Computed values

HSE06 on r2SCAN geometries predicts that an O atom (neighbours Ga at 1.81 Å (which has 4 O), Zn at 1.97 Å (5 O), In at 2.10 Å (5 O); 3.6 Å from the defect) at interstitial H (charge -1; as H on metal; nearest metals Ga at 1.6 Å, Zn at 1.7 Å, In at 2.9 Å, Zn at 3.0 Å and Zn at 3.5 Å) in amorphous form of InGaZnO₄ (remark: such values missed their lab check; a learned potential made the glass; usually not the lowest form at this charge; includes a lasting rearrangement of the glass) has a quadrupole coupling C_Q of ¹⁷O of -3.70 MHz and a field-gradient asymmetry η of 0.87.
rev-vdW-DF2 on r2SCAN+rVV10 geometries predicts that one Pt atom on a free-standing graphene membrane with a H-terminated nanopore made by removing one six-membered ring, with 6 rim atoms bearing one H each (remark: not checked against measurements) has a barrier to pass through the sheet from where it lands of 0.97 eV.